Relaxed structures from a DFT study of N on C's site at the Si core of the basal 90° Shockley partial in SiC (P63mc)

They can include metastable forms and reference structures, such as a clean host or a free molecule. Learned potentials proposed many of the starting structures, and made any amorphous part.

The defect in the dipole's cell (C447NSi448, charge +1), relaxed in r2SCAN:
896
Lattice="19.5304 -20.1947 -1.4829 17.7455 20.1947 1.5496 0 0 12.3107" pbc="T T T"
C 7.011 -2.98 -0.085
Si 5.333 -2.254 -0.105
C 19.1 -17.97 -0.038
Si 20.901 -17.345 -0.037
C 20.982 -15.451 -0.013
C 15.685 -15.425 -0.017
Si 17.464 -14.8 -0.011
Si 22.776 -14.827 -0.005
C 17.497 -12.909 0.012
C 22.814 -12.921 0.022
Si 15.737 -12.275 0.013
Si 21.042 -12.286 0.02
Si 26.389 -12.315 0.045
C 10.429 -10.416 0.023
C 15.735 -10.398 0.032
C 21.051 -10.391 0.04
Si 13.963 -9.777 0.033
Si 19.272 -9.76 0.041
Si 24.619 -9.748 0.049
C 8.648 -7.952 0.005
Si 10.42 -7.355 0.038
C 31.811 -5.311 0.027
Si 6.935 -4.852 -0.033
Si 28.178 -4.578 0.036
C 33.734 -2.81 -0.01
C 28.165 -2.594 0.001
Si 31.969 -2.151 -0.025
C 26.399 -10.395 0.052
C 13.941 -7.901 0.052
C 19.25 -7.864 0.061
C 24.615 -7.83 0.065
C 29.973 -7.822 0.052
Si 15.696 -7.258 0.061
Si 21.022 -7.231 0.067
Si 26.399 -7.179 0.067
C 10.412 -5.508 0.062
C 15.644 -5.375 0.086
C 20.968 -5.339 0.089
C 26.383 -5.254 0.081
Si 12.139 -4.818 0.085
Si 17.391 -4.728 0.092
Si 22.736 -4.695 0.096
C 12.084 -2.934 0.134
C 17.277 -2.835 0.117
C 22.62 -2.8 0.127
Si 15.481 -2.219 0.126
Si 20.791 -2.188 0.121
Si 26.219 -2.082 0.132
C 20.577 -0.304 0.14
Si 18.768 0.322 0.131
Si 10.32 -2.407 0.157
C 15.256 -0.334 0.154
Si 13.427 0.279 0.2
Si 24.04 0.366 0.198
C 25.84 -0.223 0.303
C 9.897 -0.574 0.453
C 8.309 -0.559 1.099
C 29.622 -0.164 1.295
C 4.437 -2.876 1.446
Si 7.89 -2.391 1.441
Si 2.713 -2.214 1.448
C 2.93 -0.318 1.409
Si 4.76 0.293 1.363
Si 31.419 0.384 1.421
C 4.937 2.184 1.428
Si 6.778 2.768 1.437
Si 18.243 -17.332 1.502
C 23.656 -15.471 1.53
C 18.325 -15.441 1.524
Si 14.836 -14.773 1.528
Si 20.111 -14.812 1.53
C 14.856 -12.894 1.549
Si 7.766 -7.35 1.538
C 7.78 -5.495 1.521
C 30.993 -2.748 1.527
Si 34.671 -2.186 1.523
Si 29.204 -2.047 1.497
C 34.879 -0.291 1.486
Si 36.685 0.333 1.497
C 31.563 2.276 1.487
Si 33.359 2.885 1.505
Si 28.158 3.031 1.546
C 6.82 4.676 1.493
C 28.187 4.858 1.527
Si 29.953 5.457 1.542
Si 10.43 10.438 1.544
C 15.8 12.311 1.529
C 21.1 12.283 1.533
Si 17.585 12.931 1.526
Si 22.871 12.887 1.534
Si 12.242 12.976 1.528
C 17.644 14.825 1.504
C 22.908 14.763 1.51
Si 14.1 15.485 1.502
Si 19.435 15.451 1.499
C 19.554 17.349 1.467
Si 17.811 17.995 1.468
C 20.15 -12.913 1.554
C 25.488 -12.945 1.577
Si 13.093 -12.269 1.551
Si 18.384 -12.282 1.555
Si 23.712 -12.295 1.567
C 13.087 -10.406 1.567
C 18.388 -10.394 1.575
C 23.725 -10.389 1.583
Si 11.313 -9.805 1.566
Si 16.614 -9.764 1.576
Si 21.942 -9.755 1.583
Si 27.291 -9.747 1.594
C 11.302 -7.946 1.577
C 16.588 -7.876 1.596
C 21.928 -7.85 1.602
C 27.296 -7.817 1.602
Si 13.054 -7.297 1.593
Si 18.352 -7.243 1.603
Si 23.706 -7.211 1.608
Si 29.079 -7.171 1.589
C 13.019 -5.425 1.62
C 18.294 -5.355 1.626
C 23.665 -5.31 1.629
C 29.092 -5.232 1.576
Si 9.542 -4.917 1.602
Si 14.752 -4.752 1.63
Si 20.053 -4.714 1.633
Si 30.922 -4.657 1.562
Si 25.443 -4.648 1.632
C 10.511 2.085 1.649
C 21.251 2.229 1.647
C 26.45 2.381 1.621
Si 12.304 2.769 1.648
Si 17.701 2.837 1.642
Si 22.985 2.878 1.646
C 12.237 4.673 1.605
C 17.616 4.726 1.612
C 22.922 4.76 1.611
Si 8.627 5.287 1.561
Si 14.021 5.332 1.604
Si 19.379 5.365 1.608
Si 24.66 5.434 1.597
C 8.636 7.22 1.555
C 13.992 7.24 1.579
C 19.34 7.258 1.584
C 24.644 7.3 1.577
C 29.954 7.319 1.557
Si 12.204 7.864 1.57
Si 17.558 7.88 1.579
Si 22.867 7.896 1.579
Si 28.18 7.925 1.562
C 12.206 9.78 1.551
C 17.551 9.771 1.557
C 22.857 9.766 1.562
Si 15.776 10.408 1.551
Si 21.088 10.397 1.556
Si 26.397 10.382 1.566
C 9.557 -3.087 1.667
C 14.652 -2.86 1.663
C 19.934 -2.821 1.657
C 25.35 -2.745 1.67
Si 12.867 -2.26 1.683
Si 18.124 -2.202 1.657
Si 23.483 -2.16 1.671
C 17.921 -0.317 1.671
C 23.219 -0.28 1.723
Si 16.106 0.309 1.684
Si 21.415 0.337 1.684
C 15.939 2.202 1.651
C 12.578 -0.378 1.765
Si 10.705 0.186 1.893
Si 26.623 0.53 1.886
Si 7.492 0.207 2.746
Si 28.828 0.542 2.813
C 5.619 -0.36 2.873
C 19.098 -17.97 3.039
Si 20.9 -17.345 3.04
Si 6.935 -4.852 3.045
C 7.011 -2.98 2.993
Si 5.333 -2.254 2.973
C 32.235 -0.259 2.974
Si 2.074 0.321 2.956
Si 34.038 0.348 3.019
C 7.685 2.105 2.967
C 2.239 2.213 2.979
C 34.196 2.24 3.042
C 29.013 2.391 3.027
Si 4.055 2.826 2.975
Si 30.771 2.949 3.048
Si 5.93 5.332 3.033
C 14.975 14.842 3.044
C 20.289 14.807 3.043
Si 22.07 15.422 3.04
Si 16.779 15.465 3.039
C 16.894 17.363 3.012
C 20.982 -15.451 3.065
C 15.688 -15.424 3.061
Si 17.464 -14.8 3.067
Si 22.776 -14.827 3.072
C 17.499 -12.908 3.089
C 22.814 -12.921 3.099
Si 15.738 -12.274 3.091
Si 21.042 -12.286 3.097
Si 26.389 -12.315 3.123
C 10.428 -10.418 3.1
C 15.735 -10.397 3.11
C 21.051 -10.391 3.117
C 26.399 -10.395 3.13
Si 13.963 -9.777 3.111
Si 19.272 -9.76 3.118
Si 24.619 -9.748 3.127
C 8.648 -7.953 3.083
C 13.941 -7.901 3.129
C 19.25 -7.864 3.139
C 24.616 -7.829 3.143
C 29.973 -7.822 3.129
Si 10.42 -7.356 3.115
Si 15.696 -7.258 3.138
Si 21.022 -7.231 3.145
Si 26.399 -7.178 3.144
C 10.412 -5.508 3.14
C 31.811 -5.312 3.103
Si 28.179 -4.576 3.113
C 33.733 -2.809 3.067
C 28.169 -2.593 3.077
Si 31.968 -2.15 3.054
Si 9.545 2.692 3.139
C 9.528 4.627 3.118
C 14.936 4.71 3.15
C 25.55 4.827 3.132
C 30.812 4.817 3.071
Si 11.321 5.297 3.134
Si 16.71 5.353 3.146
Si 22.029 5.382 3.146
Si 27.3 5.465 3.092
C 11.31 7.221 3.111
C 16.672 7.252 3.121
C 21.997 7.267 3.122
C 27.298 7.321 3.096
Si 9.531 7.865 3.095
Si 14.884 7.873 3.115
Si 20.219 7.884 3.119
Si 25.52 7.913 3.111
C 9.537 9.79 3.083
C 14.882 9.773 3.093
C 20.208 9.767 3.098
C 25.512 9.771 3.105
Si 13.105 10.417 3.087
Si 18.438 10.404 3.092
Si 23.737 10.386 3.098
C 13.126 12.331 3.069
C 18.458 12.299 3.069
C 23.74 12.258 3.079
Si 14.92 12.944 3.065
Si 20.234 12.918 3.068
C 15.644 -5.375 3.164
C 20.968 -5.339 3.167
C 26.384 -5.253 3.159
Si 12.139 -4.818 3.163
Si 17.392 -4.727 3.17
Si 22.736 -4.694 3.174
C 12.084 -2.934 3.211
C 17.277 -2.835 3.195
C 22.62 -2.799 3.205
Si 10.32 -2.407 3.235
Si 15.481 -2.219 3.204
Si 20.791 -2.188 3.199
Si 26.223 -2.078 3.212
C 15.256 -0.334 3.232
C 20.577 -0.304 3.219
Si 18.769 0.322 3.209
C 13.246 2.171 3.2
C 18.607 2.215 3.185
C 23.875 2.259 3.186
Si 15.02 2.818 3.185
Si 20.357 2.851 3.181
Si 25.574 2.968 3.174
C 20.277 4.737 3.152
Si 13.427 0.278 3.277
Si 24.044 0.367 3.275
C 25.84 -0.22 3.381
C 9.897 -0.574 3.531
C 8.309 -0.559 4.177
C 29.623 -0.193 4.379
Si 4.759 0.293 4.44
C 4.436 -2.876 4.524
Si 7.89 -2.391 4.519
Si 2.713 -2.214 4.526
C 2.93 -0.318 4.487
Si 31.413 0.386 4.501
C 4.937 2.184 4.505
Si 6.778 2.767 4.515
C 19.554 17.349 4.545
Si 17.811 17.995 4.545
C 18.006 19.892 4.518
Si 18.245 -17.332 4.582
C 23.656 -15.471 4.607
C 18.327 -15.441 4.603
Si 14.835 -14.774 4.604
Si 20.111 -14.811 4.608
C 14.857 -12.894 4.626
C 20.15 -12.913 4.632
Si 13.094 -12.269 4.628
Si 18.384 -12.282 4.632
Si 23.712 -12.295 4.644
C 13.088 -10.406 4.645
Si 11.313 -9.806 4.643
Si 7.766 -7.35 4.615
C 7.779 -5.495 4.598
Si 30.924 -4.66 4.64
C 30.998 -2.756 4.605
Si 34.67 -2.186 4.6
Si 29.209 -2.053 4.578
C 34.878 -0.29 4.563
Si 36.684 0.333 4.575
C 31.584 2.276 4.573
Si 33.361 2.884 4.587
Si 28.165 3.023 4.605
C 6.82 4.676 4.571
C 28.182 4.867 4.616
Si 8.627 5.287 4.639
Si 29.95 5.454 4.617
C 8.636 7.22 4.633
C 29.955 7.32 4.636
Si 12.204 7.865 4.647
Si 28.181 7.922 4.64
C 12.206 9.78 4.628
C 17.551 9.771 4.635
C 22.857 9.765 4.64
Si 10.43 10.439 4.621
Si 15.776 10.408 4.628
Si 21.089 10.397 4.633
Si 26.397 10.381 4.643
C 15.8 12.31 4.607
C 21.1 12.283 4.611
Si 17.585 12.931 4.604
Si 22.871 12.887 4.612
Si 12.242 12.975 4.605
C 17.644 14.825 4.582
C 22.908 14.763 4.588
Si 14.099 15.485 4.579
Si 19.435 15.452 4.577
C 25.488 -12.945 4.654
C 18.388 -10.394 4.653
C 23.725 -10.389 4.661
Si 16.614 -9.764 4.654
Si 21.942 -9.755 4.661
Si 27.291 -9.747 4.672
C 11.301 -7.946 4.654
C 16.588 -7.875 4.674
C 21.928 -7.85 4.68
C 27.296 -7.817 4.679
Si 13.053 -7.297 4.67
Si 18.352 -7.243 4.681
Si 23.706 -7.21 4.685
Si 29.079 -7.171 4.667
C 13.019 -5.425 4.698
C 18.295 -5.355 4.704
C 23.665 -5.309 4.706
C 29.092 -5.232 4.653
Si 9.542 -4.917 4.68
Si 14.752 -4.752 4.708
Si 20.053 -4.714 4.71
Si 25.444 -4.646 4.71
C 9.557 -3.087 4.745
C 14.652 -2.86 4.74
C 19.934 -2.821 4.735
C 25.351 -2.744 4.748
Si 18.125 -2.202 4.735
Si 23.485 -2.158 4.748
C 17.921 -0.316 4.75
C 10.511 2.085 4.727
C 15.94 2.202 4.729
C 21.254 2.229 4.724
C 26.435 2.387 4.713
Si 12.304 2.769 4.726
Si 17.702 2.837 4.719
Si 22.99 2.877 4.723
C 12.237 4.673 4.683
C 17.616 4.726 4.69
C 22.925 4.759 4.687
Si 14.021 5.332 4.682
Si 19.379 5.365 4.686
Si 24.664 5.43 4.673
C 13.992 7.24 4.657
C 19.34 7.257 4.661
C 24.646 7.298 4.654
Si 17.558 7.88 4.657
Si 22.869 7.895 4.657
Si 12.867 -2.26 4.76
C 12.578 -0.378 4.843
C 23.22 -0.279 4.801
Si 16.106 0.309 4.762
Si 21.417 0.338 4.762
Si 10.705 0.186 4.971
Si 26.623 0.541 4.962
Si 7.492 0.207 5.824
Si 28.833 0.545 5.882
C 5.619 -0.36 5.951
Si 2.073 0.321 6.034
C 7.685 2.105 6.044
C 19.098 -17.97 6.119
Si 20.9 -17.345 6.119
C 20.982 -15.451 6.143
C 15.688 -15.425 6.139
Si 17.464 -14.8 6.144
Si 6.934 -4.852 6.122
C 7.011 -2.98 6.071
C 33.735 -2.81 6.145
Si 5.333 -2.254 6.05
Si 31.969 -2.151 6.13
C 32.237 -0.261 6.052
Si 34.037 0.349 6.097
C 2.237 2.213 6.057
C 34.202 2.24 6.123
C 29.01 2.392 6.12
Si 4.055 2.826 6.052
Si 30.769 2.946 6.12
C 30.813 4.817 6.148
Si 5.93 5.332 6.111
C 13.126 12.331 6.146
C 18.458 12.299 6.147
Si 14.92 12.944 6.142
Si 20.234 12.918 6.145
C 14.975 14.842 6.121
C 20.289 14.807 6.121
Si 22.07 15.422 6.118
Si 16.779 15.465 6.116
C 16.894 17.364 6.09
Si 22.776 -14.827 6.15
C 17.499 -12.908 6.167
C 22.814 -12.921 6.177
Si 15.738 -12.274 6.168
Si 21.042 -12.286 6.175
Si 26.389 -12.315 6.201
C 10.428 -10.418 6.18
C 15.735 -10.397 6.188
C 21.051 -10.391 6.195
C 26.399 -10.396 6.207
Si 13.963 -9.777 6.188
Si 19.272 -9.76 6.196
Si 24.619 -9.748 6.205
C 8.648 -7.953 6.16
C 13.941 -7.901 6.207
C 19.25 -7.864 6.216
C 24.616 -7.83 6.221
C 29.973 -7.823 6.207
Si 10.42 -7.356 6.193
Si 15.696 -7.258 6.216
Si 21.022 -7.231 6.222
Si 26.399 -7.178 6.222
C 10.412 -5.508 6.217
C 15.644 -5.375 6.242
C 20.968 -5.339 6.244
C 26.383 -5.254 6.237
C 31.812 -5.315 6.181
Si 12.139 -4.818 6.241
Si 17.391 -4.727 6.247
Si 28.179 -4.577 6.191
C 28.169 -2.599 6.156
Si 9.545 2.692 6.217
C 9.528 4.627 6.196
C 14.936 4.71 6.227
C 20.279 4.737 6.229
C 25.549 4.83 6.213
Si 11.321 5.297 6.211
Si 16.71 5.353 6.223
Si 22.031 5.382 6.223
Si 27.301 5.468 6.168
C 11.31 7.221 6.188
C 16.672 7.252 6.199
C 21.998 7.266 6.199
C 27.297 7.325 6.177
Si 9.531 7.865 6.172
Si 14.884 7.873 6.192
Si 20.22 7.884 6.196
Si 25.52 7.913 6.189
C 9.537 9.79 6.161
C 14.882 9.773 6.171
C 20.208 9.767 6.176
C 25.512 9.772 6.183
Si 13.105 10.417 6.164
Si 18.438 10.404 6.17
Si 23.737 10.386 6.176
C 23.739 12.258 6.156
Si 22.737 -4.694 6.252
C 12.084 -2.934 6.289
C 17.277 -2.835 6.272
C 22.621 -2.799 6.283
Si 10.32 -2.407 6.312
Si 15.481 -2.219 6.282
Si 20.792 -2.188 6.277
Si 26.225 -2.077 6.289
C 15.256 -0.334 6.309
C 20.579 -0.303 6.297
Si 18.77 0.323 6.287
C 13.246 2.171 6.278
C 18.609 2.215 6.262
C 23.871 2.259 6.269
Si 15.02 2.818 6.263
Si 20.359 2.851 6.259
Si 25.57 2.971 6.252
Si 13.427 0.278 6.355
Si 24.047 0.369 6.353
C 25.844 -0.219 6.459
C 9.897 -0.574 6.608
C 8.309 -0.559 7.255
C 29.623 -0.195 7.456
Si 4.759 0.293 7.518
C 4.436 -2.876 7.601
Si 7.89 -2.391 7.596
Si 2.713 -2.214 7.604
C 2.93 -0.318 7.564
C 34.877 -0.29 7.642
Si 31.413 0.385 7.576
C 4.937 2.184 7.583
Si 6.778 2.768 7.592
C 6.82 4.676 7.649
C 19.553 17.349 7.623
Si 17.811 17.995 7.623
C 18.004 19.892 7.596
Si 18.243 -17.332 7.661
C 23.656 -15.471 7.685
C 18.325 -15.442 7.681
Si 14.836 -14.773 7.679
Si 20.11 -14.812 7.686
C 14.857 -12.894 7.703
C 20.15 -12.913 7.71
C 25.488 -12.945 7.732
Si 13.094 -12.268 7.704
Si 18.383 -12.282 7.71
Si 23.712 -12.295 7.722
C 13.088 -10.406 7.723
C 18.388 -10.394 7.731
C 23.725 -10.389 7.739
Si 11.313 -9.805 7.72
Si 16.614 -9.764 7.732
Si 21.942 -9.755 7.739
Si 27.291 -9.747 7.75
C 11.302 -7.946 7.732
Si 7.766 -7.35 7.693
Si 13.054 -7.297 7.748
Si 29.079 -7.172 7.745
C 7.779 -5.495 7.676
C 29.092 -5.233 7.732
Si 30.924 -4.661 7.717
C 30.998 -2.757 7.683
Si 34.67 -2.186 7.678
Si 29.209 -2.055 7.654
Si 36.683 0.333 7.653
C 31.584 2.275 7.652
Si 33.361 2.884 7.664
Si 28.165 3.023 7.68
C 28.182 4.867 7.697
Si 8.627 5.287 7.716
Si 29.951 5.455 7.69
C 8.636 7.22 7.71
C 13.992 7.24 7.734
C 19.34 7.257 7.739
C 24.646 7.299 7.733
C 29.955 7.32 7.713
Si 12.204 7.865 7.725
Si 17.558 7.88 7.734
Si 22.869 7.895 7.735
Si 28.181 7.922 7.718
C 12.206 9.78 7.706
C 17.551 9.771 7.712
C 22.857 9.765 7.718
Si 10.43 10.438 7.699
Si 15.776 10.408 7.706
Si 21.088 10.397 7.711
Si 26.397 10.381 7.721
C 15.8 12.311 7.685
C 21.1 12.283 7.689
Si 17.584 12.931 7.682
Si 22.871 12.887 7.69
Si 12.242 12.974 7.683
C 17.644 14.825 7.659
C 22.908 14.763 7.666
Si 14.099 15.485 7.657
Si 19.435 15.452 7.654
C 16.588 -7.876 7.752
C 21.928 -7.85 7.758
C 27.296 -7.817 7.757
Si 18.352 -7.243 7.758
Si 23.707 -7.21 7.763
C 13.019 -5.425 7.775
C 18.294 -5.355 7.782
C 23.666 -5.309 7.784
Si 9.542 -4.917 7.757
Si 14.752 -4.752 7.785
Si 20.053 -4.714 7.788
Si 25.445 -4.646 7.787
C 9.557 -3.087 7.822
C 14.652 -2.86 7.818
C 19.934 -2.821 7.812
C 25.353 -2.743 7.826
Si 12.867 -2.26 7.838
Si 18.124 -2.202 7.812
Si 23.486 -2.158 7.827
C 17.921 -0.316 7.827
Si 16.106 0.309 7.839
Si 21.419 0.338 7.841
C 10.51 2.085 7.804
C 15.94 2.202 7.806
C 21.255 2.229 7.804
C 26.434 2.39 7.795
Si 12.304 2.769 7.804
Si 17.702 2.837 7.797
Si 22.99 2.877 7.802
C 12.237 4.673 7.76
C 17.616 4.726 7.767
C 22.925 4.76 7.767
Si 14.021 5.332 7.759
Si 19.379 5.365 7.763
Si 24.664 5.432 7.751
C 12.578 -0.378 7.92
C 23.225 -0.278 7.881
Si 10.705 0.186 8.048
Si 26.624 0.545 8.037
Si 7.492 0.207 8.901
C 5.619 -0.36 9.028
Si 28.83 0.544 8.95
C 7.011 -2.98 9.148
Si 5.333 -2.254 9.128
C 32.231 -0.261 9.133
Si 2.074 0.321 9.112
C 7.685 2.105 9.122
C 2.239 2.213 9.135
Si 4.055 2.826 9.13
C 19.1 -17.97 9.196
Si 20.901 -17.345 9.196
C 20.982 -15.451 9.221
C 15.684 -15.426 9.217
Si 17.464 -14.801 9.223
Si 22.776 -14.827 9.228
C 17.497 -12.909 9.245
Si 15.737 -12.275 9.246
C 8.648 -7.952 9.238
Si 6.935 -4.852 9.2
C 33.733 -2.81 9.224
C 28.171 -2.597 9.235
Si 31.967 -2.152 9.207
Si 34.035 0.348 9.176
C 34.195 2.239 9.204
C 29.011 2.392 9.211
Si 30.77 2.949 9.192
C 30.813 4.817 9.225
Si 5.93 5.332 9.189
Si 27.302 5.464 9.245
Si 9.531 7.865 9.25
C 9.537 9.79 9.238
C 14.882 9.773 9.248
Si 13.105 10.417 9.242
Si 18.438 10.404 9.247
C 13.126 12.331 9.225
C 18.457 12.3 9.224
C 23.74 12.258 9.234
Si 14.92 12.944 9.22
Si 20.234 12.918 9.223
C 14.975 14.842 9.199
C 20.289 14.807 9.199
Si 22.07 15.422 9.195
Si 16.779 15.465 9.194
C 16.894 17.364 9.168
C 22.814 -12.921 9.255
Si 21.042 -12.286 9.253
Si 26.389 -12.315 9.278
C 10.429 -10.416 9.257
C 15.735 -10.398 9.266
C 21.051 -10.391 9.273
C 26.399 -10.396 9.285
Si 13.963 -9.777 9.266
Si 19.272 -9.76 9.274
Si 24.619 -9.748 9.282
C 13.941 -7.901 9.285
C 19.25 -7.864 9.294
C 24.616 -7.83 9.298
C 29.973 -7.823 9.285
Si 10.42 -7.355 9.271
Si 15.696 -7.258 9.294
Si 21.022 -7.231 9.3
Si 26.399 -7.179 9.299
C 10.412 -5.508 9.295
C 15.644 -5.375 9.319
C 20.968 -5.339 9.322
C 26.384 -5.254 9.314
C 31.812 -5.314 9.26
Si 12.139 -4.818 9.318
Si 17.391 -4.728 9.325
Si 22.736 -4.694 9.329
Si 28.179 -4.578 9.269
C 17.277 -2.835 9.35
C 18.607 2.215 9.34
Si 9.545 2.692 9.294
Si 15.02 2.818 9.34
Si 20.357 2.851 9.336
Si 25.573 2.974 9.329
C 9.528 4.627 9.274
C 14.936 4.71 9.305
C 20.277 4.737 9.307
C 25.55 4.831 9.294
Si 11.321 5.297 9.289
Si 16.71 5.353 9.301
Si 22.029 5.383 9.301
C 11.311 7.221 9.266
C 16.672 7.252 9.276
C 21.997 7.267 9.277
C 27.299 7.32 9.259
Si 14.884 7.873 9.27
Si 20.219 7.884 9.274
Si 25.52 7.913 9.268
C 20.208 9.767 9.253
C 25.513 9.771 9.261
Si 23.738 10.386 9.254
C 12.084 -2.934 9.367
C 22.62 -2.799 9.36
Si 10.32 -2.407 9.39
Si 15.481 -2.219 9.359
Si 20.791 -2.188 9.354
Si 26.227 -2.078 9.368
C 15.256 -0.334 9.387
C 20.577 -0.304 9.374
Si 13.427 0.279 9.432
Si 18.769 0.322 9.364
Si 24.049 0.369 9.434
C 13.246 2.171 9.355
C 23.876 2.26 9.353
C 25.856 -0.215 9.544
C 9.897 -0.574 9.686
C 8.309 -0.559 10.333
C 29.608 -0.175 10.545
C 2.93 -0.318 10.642
Si 4.76 0.293 10.595
Si 18.246 -17.332 10.737
C 4.437 -2.876 10.679
Si 7.89 -2.391 10.674
Si 2.713 -2.214 10.681
Si 29.204 -2.056 10.736
C 34.879 -0.291 10.719
Si 36.685 0.332 10.73
Si 31.412 0.38 10.657
C 4.937 2.184 10.66
C 31.563 2.274 10.737
Si 6.778 2.767 10.67
Si 33.359 2.884 10.746
Si 28.161 3.025 10.741
C 6.82 4.676 10.726
C 17.644 14.825 10.737
C 22.908 14.763 10.743
Si 14.099 15.485 10.735
Si 19.435 15.452 10.732
C 19.554 17.349 10.7
Si 17.811 17.995 10.701
C 18.006 19.891 10.674
C 23.656 -15.471 10.763
C 18.326 -15.442 10.758
Si 14.835 -14.778 10.759
Si 20.111 -14.812 10.763
C 14.852 -12.899 10.781
C 20.15 -12.913 10.787
C 25.488 -12.945 10.81
Si 13.092 -12.268 10.783
Si 18.383 -12.282 10.788
Si 23.712 -12.295 10.8
C 13.087 -10.406 10.8
C 18.388 -10.395 10.808
C 23.725 -10.389 10.816
Si 11.313 -9.804 10.799
Si 16.614 -9.764 10.809
Si 21.942 -9.755 10.816
Si 27.291 -9.748 10.827
C 11.302 -7.945 10.81
C 16.588 -7.876 10.83
C 21.928 -7.851 10.835
C 27.296 -7.817 10.835
Si 7.766 -7.349 10.771
Si 13.054 -7.297 10.826
Si 18.352 -7.243 10.836
Si 23.706 -7.211 10.84
Si 29.079 -7.172 10.823
C 7.779 -5.495 10.754
C 29.092 -5.232 10.81
Si 9.542 -4.917 10.835
Si 30.923 -4.659 10.795
C 30.994 -2.752 10.761
Si 34.67 -2.187 10.756
C 12.238 4.673 10.838
C 17.616 4.726 10.845
C 22.922 4.76 10.844
C 28.189 4.854 10.785
Si 8.627 5.287 10.794
Si 14.021 5.332 10.837
Si 19.379 5.365 10.841
Si 24.66 5.434 10.828
Si 29.953 5.457 10.764
C 8.636 7.22 10.788
C 13.992 7.24 10.812
C 19.34 7.258 10.816
C 24.644 7.301 10.811
C 29.954 7.319 10.791
Si 12.204 7.864 10.803
Si 17.558 7.88 10.812
Si 22.867 7.896 10.812
Si 28.181 7.925 10.795
C 12.206 9.78 10.784
C 17.551 9.771 10.79
C 22.857 9.766 10.795
Si 10.43 10.438 10.777
Si 15.776 10.408 10.784
Si 21.088 10.397 10.789
Si 26.397 10.382 10.798
C 15.8 12.31 10.762
C 21.1 12.283 10.766
Si 17.585 12.931 10.759
Si 22.871 12.887 10.767
Si 12.242 12.975 10.761
C 13.019 -5.425 10.853
C 18.294 -5.355 10.859
C 23.665 -5.31 10.861
Si 14.752 -4.752 10.863
Si 20.053 -4.715 10.865
Si 25.444 -4.648 10.864
C 9.557 -3.087 10.9
C 14.652 -2.86 10.896
C 19.934 -2.821 10.89
C 25.35 -2.746 10.901
Si 12.867 -2.26 10.915
Si 18.124 -2.202 10.89
Si 23.483 -2.16 10.903
C 17.921 -0.317 10.904
Si 16.106 0.309 10.917
Si 21.416 0.337 10.916
C 10.51 2.085 10.882
C 15.939 2.202 10.884
C 21.252 2.229 10.881
C 26.45 2.394 10.886
Si 12.304 2.769 10.881
Si 17.701 2.837 10.874
Si 22.985 2.878 10.88
C 12.578 -0.378 10.998
C 23.22 -0.279 10.956
Si 10.705 0.186 11.126
Si 26.612 0.551 11.13
Si 7.492 0.207 11.979
Si 28.817 0.535 12.044
C 5.619 -0.36 12.106
C 32.237 -0.262 12.207
Si 2.074 0.321 12.189
C 7.685 2.105 12.2
C 2.239 2.213 12.212
Si 4.056 2.826 12.208
C 16.894 17.363 12.245
Si 34.04 0.347 12.252
C 34.199 2.239 12.279
N 29.016 2.408 12.263
Si 30.782 2.954 12.273
C 30.798 4.805 12.302
Si 5.93 5.332 12.266
Si 27.294 5.472 12.322
C 11.311 7.221 12.344
C 27.296 7.325 12.332
Si 9.531 7.865 12.328
Si 14.884 7.873 12.348
Si 25.518 7.915 12.345
C 9.537 9.79 12.316
C 14.882 9.773 12.326
C 20.208 9.767 12.331
C 25.512 9.772 12.339
Si 13.105 10.417 12.32
Si 18.438 10.404 12.325
Si 23.737 10.387 12.331
C 13.126 12.331 12.303
C 18.458 12.3 12.302
C 23.739 12.258 12.312
Si 14.92 12.944 12.298
Si 20.234 12.918 12.301
C 14.975 14.842 12.277
C 20.289 14.807 12.276
Si 22.07 15.422 12.273
Si 16.779 15.465 12.272
C 13.246 2.171 12.433
C 18.607 2.215 12.417
C 23.871 2.259 12.425
Si 9.545 2.692 12.372
Si 15.02 2.818 12.418
Si 20.356 2.851 12.414
Si 25.562 2.977 12.41
C 9.528 4.627 12.351
C 14.936 4.71 12.383
C 20.277 4.737 12.385
C 25.546 4.833 12.369
Si 11.321 5.297 12.367
Si 16.709 5.353 12.379
Si 22.029 5.383 12.379
C 16.672 7.252 12.354
C 21.997 7.267 12.355
Si 20.219 7.884 12.352
C 18.006 19.891 13.751
